{"formula": "BeZn2S2Te", "sg": "Imm2", "case": "(010) surface, 7.8 Å film", "xc": "PBEsol", "ionization energy [eV]": 4.90}
{"formula": "α-GeTe", "sg": "#160", "case": "(11-20) slab, slab thickness = 8.4 Å", "xc": "PW91", "ionization energy [eV]": 4.83}
{"formula": "InGa2PSb2", "sg": "#119", "case": "(100) slab, slab thickness = 4.3 Å", "xc": "PBEsol", "ionization energy [eV]": 4.54}
{"formula": "BeZnSnGeP4", "sg": "I-4", "case": "(100) surface, 10.8 Å film", "xc": "r2SCAN", "ionization energy [eV]": 5.01}
{"formula": "SnSe2", "sg": "#122", "case": "(110) slab, slab thickness = 13.4 Å", "xc": "PBE", "ionization energy [eV]": 6.11}
{"formula": "ordered W0.5Mo0.5O2", "case": "Ru(Mo) center in a sheet, 1 out of 6", "xc": "PBEsol", "ionization energy [eV]": 6.15}
{"formula": "YBiSSe2", "sg": "#160", "case": "ultrathin sheet, 2-layer stack", "xc": "HSE06@PBE", "remark": "doubtful", "ionization energy [eV]": 5.13}
{"formula": "SiO2", "sg": "#141", "case": "(100) slab, slab thickness = 5.3 Å", "xc": "r²SCAN+rVV10", "ionization energy [eV]": 7.13, "lab value": "SiO2 (amorphous): ionisation energy 9.4 eV"}